DFT results

Task: estimate the PBEsol ΔSCF on r2SCAN+rVV10 geometries result for a C atom (in C6H18N3Sn; bonded to 3 H and N; one of 6 alike) of reacted Sn(NMe2)4 (split into C6H18N3Sn (on Ta) and C2H6N (on Ta)) on bare, distorted (100) surface of cubic TaN (surface concentration Γ = 0.65 nm⁻²) (remark: its lab check passed, but had no case like this; the thin slab distorts; the surface is metastable, as it has a lower form; the slab is probably too thin, so it may be 0.4 eV off; other products may be lower).
Answer: C 1s BE (vs. E_F, one-point calibration to experiment) 286.04 eV